1. ordered Sn0.25Ge0.5Si0.25O2 in P2: GGA-PBE mean distance from Ge to its 6 nearest neighbours 1.931 Å